When an O atom (bonded to 1 In, 1 Ga and 1 Zn; 3.63 Å from the defect) at interstitial H (charge -1; as a hydroxyl; nearest metals Ga at 2.4 Å, In at 2.5 Å, Zn at 2.7 Å, In at 2.9 Å and In at 3.0 Å) in low-density a-InGaZnO4 (ρ = 4.75 g/cm³) is calculated with HSE06 on r2SCAN geometries (remark: such values missed their lab check; a learned potential made the glass; metals trap two of the electrons, and in HSE06 such forms are almost never as stable as charge +1), the ¹⁷O C_Q is 4.09 MHz. We ran r2SCAN meta-GGA on an O atom (bonded to 3 Ga; 2.60 Å from the defect) at interstitial H (charge -1; as H on metal; nearest metals Ga at 1.7 Å, Zn at 1.7 Å, Ga at 2.5 Å, Zn at 2.7 Å and Ga at 3.0 Å) in amorphous In-Ga-Zn oxide (In:Ga:Zn = 1:2:1) (remark: such values missed their lab check; a learned potential made the glass; usually not the lowest form at this charge; includes a lasting rearrangement of the glass) and found that its ¹⁷O C_Q is 5.43 MHz and its quadrupolar asymmetry is 0.21.